MACE-MPA-0+D3(BJ) (machine-learned potential) predicts that Be2GeSiAs3P [P1] has a bulk modulus K of 92 GPa.
PET-OMat-S (machine-learned potential) gives Fe6Co2PtNi [P4mm] a bulk modulus K of 169 GPa.
GGA-PBEsol gives Ti4TaRu3Cu2 [R3m] a bulk modulus K of 203 GPa.
r²SCAN predicts that CdHg6SeTe4S2 [Cm] has a bulk modulus K of 45 GPa.
GGA-PBEsol predicts that Fe4Co4PtNi [Amm2] has a bulk modulus K of 204 GPa.
PET-OMat-S (machine-learned potential) gives Ni4Al [I4/m] a bulk modulus K of 187 GPa.
MACE-MPA-0 (machine-learned potential) predicts that Cu2AlTeSe2 [Cmc21] has a bulk modulus K of 53 GPa.
GGA-PBEsol gives SrHOI [C2/m] a bulk modulus K of 25 GPa.
GGA-PBEsol gives HfNb2C3 [P-3m1] a bulk modulus K of 296 GPa.
r²SCAN predicts that MgLu2Ni9 [R3m] has a bulk modulus K of 155 GPa.
GGA-PBEsol predicts that Ba2MnB2O6 [C2/m] (remark: not the ground state) has a bulk modulus K of 88 GPa.
PET-OMat-S (machine-learned potential) gives Ta2TiNb3W8Cr2 [Pm] a bulk modulus K of 234 GPa.
PET-OMAD-S (machine-learned potential) predicts that SrCaScAgTe4 [P2/m] has a bulk modulus K of 45 GPa.
GGA-PBEsol gives Hf3TiIn2Al2 [I4mm] a bulk modulus K of 112 GPa.
PET-OMat-S (machine-learned potential) gives PtCoAl3 [P21/m] a bulk modulus K of 140 GPa.
SevenNet-l3i5 (machine-learned potential) predicts that Ba2TaNbO6 [Fm-3m] has a bulk modulus K of 168 GPa.
HSE predicts that SrNbNO2 [I4cm] has a bulk modulus K of 113 GPa.
GGA-PBEsol gives LiSrSb [P4/nmm] a bulk modulus K of 36 GPa.
GGA-PBEsol predicts that HgZn2Te3 [Imm2] has a bulk modulus K of 47 GPa.
MACE-MPA-0 (machine-learned potential) predicts that TiIrRhAl [Imm2] has a bulk modulus K of 234 GPa.
MACE-MPA-0 (machine-learned potential) predicts that ZrSc3Co8Al4 [Pm-3m] has a bulk modulus K of 153 GPa.
PET-OMat-S (machine-learned potential) predicts that BaNiSn [P213] has a bulk modulus K of 43 GPa.
GGA-PBEsol predicts that Mg2Cd3S4Se [Imm2] has a bulk modulus K of 58 GPa.
SevenNet-l3i5 (machine-learned potential) predicts that Cd4Si3GeP4As4 [P1] has a bulk modulus K of 62 GPa.